Simulation summary

CoGe2 (Cmce, orthorhombic), sheared by +1.8% between the [001] and [100] axes by mBEEF → DOS within ~0.4 eV of EF 0.409 states/eV per atom
Hf3NbAl2C2 (P3m1, trigonal) by r2SCAN → basal-plane ρe-ph at 300 K 21.18 micro-ohm cm, phonon-limited resistivity along the c axis at 300 K 49.32 micro-ohm cm, λ 0.288, electron MFP at 300 K 8.876 nm
TiAg3Te4 (P-43m) by MACE-MPA-0 (machine-learned potential) → formation energy per atom -0.34 eV/atom
ScTiN (P-6m2) by PBEsol → product of resistivity and electron mean free path in the ab plane 28.16 10⁻¹⁶ Ω m², product of resistivity and electron mean free path along the c direction 33.76 10⁻¹⁶ Ω m², Poisson's ratio (Hill) 0.238, polycrystalline longitudinal sound velocity 7.496 km s⁻¹, aggregate shear-wave velocity VS 4.396 km s⁻¹, Debye characteristic temperature from elastic data 608.6 K